MgRh₂Ga (Fm3̄m, no. 225) by r²SCAN -> unscreened plasma energy of free electrons 6.04 eV, lowest plasmon 18.70 eV, plasmonic quality −ε1/ε2 at 633 nm 0.09, sunlight absorbed by an opaque piece 42 %, daylight through a 10 nm film 30 %, mean interband ε2 from 800 to 2500 nm 15
Ti2TeS6 (C2/m) by r2SCAN+rVV10 -> electron mass (along b) 0.38 m_e, electron mass (at 5° from the normal to the ab plane) 1.2 m_e, electron mass (at 5° from a) 6.8 m_e
Zr6FeSi2 (P-62m) by r²SCAN -> volume 19.5 Å³ per atom
Mo₃PtN (Pm3̄m, no. 221) by r²SCAN -> energy of formation -0.29 eV per atom
Au₃AlSn (C2/m, no. 12) by r²SCAN -> states at the Fermi level per eV per atom of its element (Au 5d) 0.090, states at the Fermi level per eV per atom of its element (Al 3p) 0.39, states at the Fermi level per eV per atom of its element (Sn 5s) 0.092, states at the Fermi level per eV per atom of its element (Sn 5p) 0.56
SrAgAuGa2 (Imm2) by r²SCAN -> plasma frequency 5.10 eV, rms Fermi velocity 8.32 ×10⁵ m/s, resistivity times mean free path 16.4 ×10⁻¹⁶ Ω m², lowest plasma frequency 4.80 eV, highest plasma frequency 5.39 eV, resistivity times mean free path along best axis 14.6 ×10⁻¹⁶ Ω m²
RbNaF₂ (P4/nmm, no. 129) by r²SCAN -> energy of formation -2.87 eV per atom
Na₃NiPd₂O₆ (C2/m, no. 12) by HSE06 -> sizes of the largest moments within atomic spheres (Ni) 1.71 μB, sizes of the largest moments within atomic spheres (Pd) 0.31 μB
TmTe₃ (Cmcm, no. 63) by r2SCAN+rVV10 -> states at the Fermi level 0.20 per eV per atom
Mg₃Ni₂Ga₉ (Immm, no. 71) by r²SCAN -> plasma frequency 5.02 eV, rms Fermi velocity 8.26 ×10⁵ m/s, resistivity times mean free path 16.5 ×10⁻¹⁶ Ω m², lowest plasma frequency 4.47 eV, highest plasma frequency 5.63 eV, resistivity times mean free path along best axis 13.7 ×10⁻¹⁶ Ω m²
Y₃ScAs₄ (Cmmm, no. 65) by r²SCAN -> states at the Fermi level per eV per atom of its element (Y 4d) 0.086, states at the Fermi level per eV per atom of its element (Sc 3d) 0.093, states at the Fermi level per eV per atom of its element (As 4s) 0.00, states at the Fermi level per eV per atom of its element (As 4p) 0.069
K₂O₂ (Cmce, no. 64) by r²SCAN -> electrons per atom (filled shells, K 3p) 6.0, band centre from the valence band top (filled shells, K 3p) -13.31 eV, electrons per atom (filled shells, O 2p) 4.7, band centre from the valence band top (filled shells, O 2p) -2.47 eV
WC-type HfS by HSE06 -> computed band gap 0.00 eV
Sr₃Fe₂GaO₉ (P3̄m1, no. 164) by r2SCAN+U -> width of hyperbolic range 0.00 eV, mean interband ε2 from 800 to 2500 nm 12
GdCd₂ (P6/mmm, no. 191) by r²SCAN -> unscreened plasma energy of free electrons 4.27 eV, least unscreened plasma energy over polarisations 3.79 eV, lowest plasmon 11.23 eV, plasmonic quality −ε1/ε2 at 633 nm 0.44, sunlight absorbed by an opaque piece 43 %, daylight through a 10 nm film 35 %
Sr₄Bi₂O₉ (P2₁/c, no. 14) by HSE06 -> computed least direct gap 2.36 eV, computed band gap with spin-orbit coupling 2.39 eV, computed least direct gap with spin-orbit coupling 2.39 eV
La₃Al₄Ge₄ (C2/m, no. 12) by r²SCAN -> volume 22.6 Å³ per atom
BaSrPd₄In₂ (P6̄m2, no. 187) by r²SCAN (remark: metallic, and in good metals electrons carry most of the heat) -> bulk over shear modulus 2.32, longitudinal sound speed 3.29 km/s, transverse sound speed 1.72 km/s, mean sound speed 1.93 km/s, Debye temperature 196 K, minimum lattice thermal conductivity 0.44 W/(m K)
Ac2MgNpS6 (P21/c), 237Np Mössbauer spectrum by r2SCAN+rVV10 -> isomer shift against NpAl2 (Np) -6 mm/s
LaYGa₆ (P4/mmm, no. 123) by r²SCAN -> volume 20.6 Å³ per atom
CaNiP₂O₇ (P1̄, no. 2) by r2SCAN+U -> electrons per atom (filled shells, Ni 3d) 8.2, band centre from the valence band top (filled shells, Ni 3d) -2.35 eV, electrons per atom (filled shells, P 3p) 1.1, band centre from the valence band top (filled shells, P 3p) -5.49 eV, electrons per atom (filled shells, O 2p) 5.1, band centre from the valence band top (filled shells, O 2p) -3.16 eV
Hf₄Se (I4̄2d, no. 122) by r²SCAN -> mean Bader basin volume (Hf) 20.6 Å³, mean Bader basin volume (Se) 23.3 Å³
Cs2Tl3OsO6 (C2/m) by r²SCAN -> site moments (Os) 0.45 μB
BaGe₅ (Imma, no. 74) by r²SCAN -> resistivity times mean free path along worst axis 110 ×10⁻¹⁶ Ω m²